Computed values

| crystal | space group | system | method | result |
|---|---|---|---|---|
| MoRe4B3 | #63 | - | r2SCAN | atomic volume 11.3 Å³ per atom |
| Yb2Cu3Zn8Al6 | R-3m | - | r2SCAN | net magnetization 0.00 μ_B/atom |
| LiBe2AlS4 | #7 | temperature: 500 | r2SCAN | lattice contribution to the thermal conductivity at 500 K, maximized over direction (Boltzmann equation, r2SCAN functional) 15.48 W/(m·K); direction-averaged phonon thermal conductivity of the isotopically pure crystal at 500 K from the Boltzmann transport equation with r2SCAN 14.16 W/(m·K); relative weight of four-phonon processes in the scattering of heat-conducting phonons at 500 K (r2SCAN Boltzmann transport) 9.2 %; phonon mean free path at 50% cumulative lattice thermal conductivity at 500 K (BTE, r2SCAN) 80.8 nm; κL along a at 500 K (BTE, r2SCAN) 15.43 W/(m·K); phonon thermal conductivity along b at 500 K from r²SCAN Boltzmann transport calculations 12.57 W/(m·K) |
| (103)-oriented MgSb2Se4 surface | #62 | - | r2SCAN | surface energy per unit area 0.26 J m⁻² |
| Ti2SiN | #194 | - | r2SCAN | formation energy from the elements -1.31 eV/atom |
| CaAl2Ge2 | #164 | - | r2SCAN | bulk modulus B0 64 GPa |
| (100)-oriented MgIr3O8 surface | #65 | - | r2SCAN | E_vac − EF 6.31 eV |
| Li4Au2Te3 | #164 | - | r2SCAN+D4 | bulk modulus B0 40 GPa |
| K3Lu(AsO4)2 | P-3m1 | - | r2SCAN+rVV10 | formation energy from the elements -2.26 eV/atom |
| AlSbO4 | P-421m | - | HSE06 | calculated lowest direct bandgap 1.68 eV; calculated density 5.79 g/cc; ΔE vs. competing phases 37 meV per atom |
| Ca4InO5 | #87 | - | r2SCAN | formation energy from the elements -2.77 eV/atom |
| HfAl2 | #227 | spin-orbit: if heavy | the Boltzmann equation for a metal (r2SCAN, scaled by Ziman's formula, with PBEsol's spin-orbit correction) | electrical resistivity due to phonon scattering at 77 K in the Ziman approximation, using r2SCAN with any correction for spin-orbit interaction 4.57 μΩ cm |